According to r2SCAN meta-GGA, a V_O–2H complex near the a-SiO<sub>2</sub>/a-InGaZnO<sub>4</sub> interface in model 2 (1.7 Å into the amorphous SiO2 from interface 1) (remark: one site in one model; includes a wider rearrangement of the stack; the passivant doesn't stay bonded at the defect; an unsure charge correction; its depth differs with its charge; not checked against measurements) has an energy gained by binding 2 separate interstitial H atoms from 5.0 Å into a-SiO<sub>2</sub> (positive if bound), E<sub>F</sub> at the top of the a-InGaZnO<sub>4</sub> valence band of 2.35 eV.